DFT results

compound & space group & theory & net spin moment [μB per atom] \\
\hline
triclinic Li$_{3}$As$_{4}$O$_{12}$ & P$\bar{1}$ & r2SCAN+rVV10 & 0.0 \\